DFT results

compound  symmetry  method  heat of formation [eV atom⁻¹]
Ga2O8PV  C2  r²SCAN+U  -2.3
BPa2Rh6  P4/mmm  r²SCAN  -0.9
AcNi4Pb  Cmmm  r²SCAN  -0.1
EuPtSnTl  Cmc21  r²SCAN  -0.7
CaCu2F8  I422  r²SCAN  -2.3
CoFe5P2  P1  r²SCAN  -0.3
Rb2CuVCl6  C2/m  r²SCAN+rVV10  -1.8
MnFeCo  Pnma  GGA-PBE  0.1
Cm2SeF4  R-3m  r²SCAN  -3.8
Cm3NCl6  P-1  r²SCAN+rVV10  -2.4
AsF6Li3  C2/m  r²SCAN  -2.8
Cu2O4W  I41/a  r²SCAN  -1.4
Ga2NiV5  P-4m2  r²SCAN  -0.2
Cs3MnO5Si  Pmc21  r²SCAN+U  -2.2
nickel monophosphide  Pbca  GGA-PBE  -0.5
RbVF3  P63/mmc  r²SCAN+rVV10  -3.1
BiNaZn  P63/mmc  r²SCAN  -0.3
K2Ta3Se9  Amm2  r²SCAN  -0.9
Bi4Pd4Zr3  Cm  GGA-PBE  -0.5
AsAuBa2  R-3m  r²SCAN  -1.1
CsPtO3  P63/mmc  vdW-DF3-opt2  -1.0
monoclinic Cu2S3Si  -  r²SCAN  -0.6
HO4V2  Pm  r²SCAN+U+rVV10  -2.2
Ac2NiO6Pd  Fm-3m  r²SCAN+U  -2.4